DFT results

HSE06 run on PbIr2O6 (lead iridium oxide) (P-31m, No. 162) finished: sizes of the largest moments within atomic spheres (Ir) = 0.67 μB, sizes of the largest moments within atomic spheres (O) = 0.20 μB
r2SCAN+rVV10 run on Cs2Pd3US6 (cesium palladium uranium sulfide) (Fmmm, No. 69) finished: mean Bader charge (Cs) = 0.83 e, mean Bader charge (Pd) = 0.28 e, mean Bader charge (U) = 2.07 e, mean Bader charge (S) = -0.76 e
r2SCAN run on CaSe2 (I4/mcm) finished: distance to the next valence band = 1.28 eV
r2SCAN run on DyNiP (dysprosium nickel phosphide) (P63/mmc, No. 194) finished: permittivity at 633 nm (ε1) = -1.5, permittivity at 633 nm (ε2) = 13